First-principles data

BLYP gives SiC₃O₈ (C2, No. 5) (remark: doubtful: it includes the strain energy of another functional's geometry) a formation energy of -1.26 eV/atom.

PW91 gives VTl₂CS (P-6m2, No. 187) (FM) (remark: doubtful) a formation energy of 0.26 eV/atom.

r2SCAN meta-GGA predicts that NbAs (I41md) has a formation energy of -0.80 eV/atom.

SevenNet-l3i5 (machine-learned potential) predicts that VTi₄CN₄ (R3m, No. 160) has a formation energy of -1.44 eV/atom.

MACE-MPA-0 (machine-learned potential) predicts that Mg4HgO5 (R-3m) has a formation energy of -2.28 eV/atom.

optB88-vdW gives InSbSeTe₂ (R3m, No. 160) a formation energy of -0.29 eV/atom.

DFT (PBE) predicts that AuPSn₂O₆ (Pmm2, No. 25) has a formation energy of -0.94 eV/atom.

MACE-MPA-0 (machine-learned potential) predicts that GeSiCSn (P3m1) has a formation energy of 0.42 eV/atom.

DFT (PBEsol) predicts that Zn₂CdMgS₄ (Pm, No. 6) has a formation energy of -0.90 eV/atom.

revPBE gives Bi₆YNa (P4/mmm, No. 123) (remark: doubtful: it relaxed to a cell whose proportions differ from the given one's by over 8%) a formation energy of -0.27 eV/atom.

DFT (PBE) predicts that Zn₂SeTe (R-3m, No. 166) has a formation energy of -0.28 eV/atom.

DFT (PBE) gives GeC₂O₆ (C2, No. 5) a formation energy of -1.09 eV/atom.

DFT (PBEsol) gives YRb₃F₆ (I4/mmm, No. 139) a formation energy of -3.23 eV/atom.

PET-MAD-S 1.6 (machine-learned potential) gives GaAl₂InAs₃Sb (P1, No. 1) (ordered P1 structure with 54% unlike-atom pairs) a formation energy of -0.42 eV/atom.

SevenNet-0 (machine-learned potential) predicts that TiAg₄Se₂S₂ (P-42₁m, No. 113) has a formation energy of -0.46 eV/atom.

PET-OMat-S (machine-learned potential) gives InBGaAl₂As₅ (R3m, No. 160) a formation energy of -0.14 eV/atom.